Computed values

*MoO(C2H5)Cl3 + *H → *MoOCl3 + *C2H6 on Mo(110)
functional: rev-vdW-DF2
remark: this method puts whole depositions too far uphill
ΔE_rxn (species adsorbed separately): -0.44 eV

NH2NH(a) → NH2(a) + NH(a) on the ruthenium (10-15) surface
functional: optB88-vdW//rev-vdW-DF2
remark: not checked against measurements
ΔE_rxn (species adsorbed separately): -1.92 eV